{"compound": "HfZr2CN2", "space_group": "#156", "method": "optB88-vdW", "remark": "doubtful: it includes the strain energy of another functional's geometry", "enthalpy of formation [eV per atom]": -1.84}
{"compound": "TaNbVN3", "space_group": "#156", "method": "r2SCAN meta-GGA", "density of states within about 0.4 eV of the Fermi energy [states/eV per atom]": 0.271}